Compound & Space group & System & Theory & Result \\
\hline
Mg2Cu3P & R-3m, #166 & - & HSE06 hybrid DFT & density of states within about 0.2 eV of the Fermi energy 0.241 states/eV per atom \\
Hf3Te2 & I4/mmm, #139 & (001) biaxial strain, ε = +1.5% & DFT-LDA & density of states within about 0.2 eV of the Fermi energy 0.555 states/eV per atom \\
SrCd2O3 & Cmmm, #65 & in the SrCu2O3 lattice & WC & density of states within about 0.2 eV of the Fermi energy 0.266 states/eV per atom \\
SrMgCuZn & R3m & - & BEEF-vdW & density of states within about 0.2 eV of the Fermi energy 0.590 states/eV per atom; mean Fermi speed 5.966 10⁵ m/s \\